| Crystal | Theory | Remark | Magnetic moment [Bohr magnetons per atom] |
|---|---|---|---|
| half-Heusler NiTbSb | r²SCAN | 4f moments left out | 0.00 |